First-principles data

| Crystal | Symmetry | Case | Functional | Remark | Surface energy σ [J m⁻²] |
|---|---|---|---|---|---|
| ZnInF6 | R-3 | (11-20) surface, 5.3 Å film | LDA | doubtful: it includes the strain energy of another functional's geometry | 0.54 |
| Ag3Hf | P4/nmm | (100) face, 9.6 Å film | r²SCAN | - | 1.45 |